Simulation summary

compound & symmetry & system & theory & distance from the Sn atom to its nearest neighbour, Se (charge +2) [Å] & displacement of the Sn atom from the lattice site (charge +2) [Å] & distance from the Sn atom to its nearest neighbour, Se (charge +1) [Å] & displacement of the Sn atom from the lattice site (charge +1) [Å] & distance from the Sn atom to its nearest neighbour, Se (charge 0) [Å] & displacement of the Sn atom from the lattice site (charge 0) [Å] \\
\hline
ordered Mg0.125Zn0.875Se & F-43m, No. 216 & Sn incorporated on the Zn sublattice, an ordered alloy, on the 4b site with 4 Se neighbours at a mean 2.47 Å & hybrid DFT (HSE06) & 2.56 & 0.02 & 2.68 & 0.03 & 2.79 & 0.38 \\